Calculated properties

DFT-PBEsol gives arsenic diffusion along the Σ5 (310)[001] symmetric tilt grain boundary in fcc rhodium (remark: the same calculation in r2SCAN missed its lab check) a segregation energy referenced to the solute's lowest-energy site in bulk Rh (negative values favor segregation) of -1.06 eV.